[LAK on r2SCAN geometries] bromine-doped SnO₂ (space group P42/mnm) with 3.12% of the oxygen substituted (1.7×10²¹ dopant atoms/cm³), periodic array of neutral dopants, at the undoped r2SCAN lattice, site symmetry m, no spin-orbit coupling (remark: not checked against measurements; another form is close in energy, and other methods may prefer it): number of free electrons per dopant = 1
[LAK on r2SCAN geometries] heavily doped InAs (F-43m) with 3.12% substitution of As by Se ([Se] = 5.6×10²⁰ cm⁻³), neutral dopants in a periodic supercell, lattice constants fixed at the undoped r2SCAN+rVV10 values, without SOC (remark: not checked against measurements): number of free electrons per dopant = 1
[r²SCAN] Ia-3 In₂O₃ with 9.5×10²⁰ Nb atoms/cm³ occupying 3.12% of the In positions, charge-neutral periodic doping, site bonded to 6 oxygen atoms, cell fixed to the undoped r2SCAN lattice, dopant site symmetry 2, no spin-orbit interaction (remark: not checked against measurements; another form is close in energy, and other methods may prefer it; one dopant per cell can't show mixed charge states): number of free electrons per dopant = 2
[r²SCAN] InAs (F-43m) with Sn on 3.7% of the In sites (6.6×10²⁰ cm⁻³), periodic array of neutral dopants, at the undoped r2SCAN+rVV10 lattice, no spin-orbit coupling (remark: not checked against measurements): number of free electrons per dopant = 1
[HSE06 on r2SCAN geometries] β-Ga₂O₃:Zr (C2/m, [Zr] = 9.5×10²⁰ cm⁻³, on 2.5% of Ga sites), ordered neutral dopants, site CN = 6 (O neighbors), undoped-host lattice (r2SCAN), w/o SOC (remark: not checked against measurements): number of free electrons per dopant = 1, theoretical band gap of the undoped host = 4.151 eV
[LAK on r2SCAN geometries] P63mc phase of GaN incorporating 1.2×10²¹ S atoms per cm³ in place of 2.78% of its N atoms, neutral dopants in a periodic supercell, undoped r2SCAN lattice parameters, without SOC (remark: not checked against measurements): number of free electrons per dopant = 1
[TASK on r2SCAN geometries] 0.781 at.% Te-substituted Si (Fd-3m, impurity density 3.9×10²⁰ cm⁻³), neutral dopants in a periodic supercell, undoped r2SCAN lattice parameters, without SOC (remark: not checked against measurements): number of free electrons per dopant = 2
[r²SCAN] InGaZnO₄:Nb (R3m, 11.1% substitution on the Ga site, [Nb] = 1.4×10²¹ cm⁻³), layered Ga/Zn ordering, periodically repeated neutral impurities of Cs symmetry, r2SCAN lattice of the pure host crystal, spin-orbit coupling not included (remark: not checked against measurements; another form is close in energy, and other methods may prefer it; one dopant per cell can't show mixed charge states): number of free electrons per dopant = 1
[TASK on r2SCAN geometries] InGaZnO₄:Ge (R3m, 25% substitution on the Ga site, [Ge] = 3.1×10²¹ cm⁻³), layered Ga/Zn ordering, periodically repeated neutral impurities, r2SCAN lattice of the pure host crystal, spin-orbit coupling not included (remark: not checked against measurements): number of free electrons per dopant = 1
[HSE06 on r2SCAN geometries] In₂O₃ (cubic, Ia-3) with 4.17% Cl occupancy of the O sublattice (1.9×10²¹ cm⁻³), neutral dopants in a periodic supercell, undoped r2SCAN lattice parameters, without SOC (remark: not checked against measurements): number of free electrons per dopant = 1, theoretical band gap of the undoped host = 2.587 eV
[HSE06 on r2SCAN geometries] heavily doped SiGe (F-43m) with 3.7% substitution of Si by Bi ([Bi] = 8.7×10²⁰ cm⁻³), ordered alloy, neutral dopants in a periodic supercell, undoped r2SCAN lattice parameters, without SOC (remark: not checked against measurements): number of free electrons per dopant = 1, theoretical band gap of the undoped host = 1.100 eV
[r²SCAN] antimony-doped SnO₂ (space group P42/mnm) with 4.17% of the tin substituted (1.1×10²¹ dopant atoms/cm³), neutral dopants in a periodic supercell, undoped r2SCAN lattice parameters, without SOC (remark: not checked against measurements): number of free electrons per dopant = 1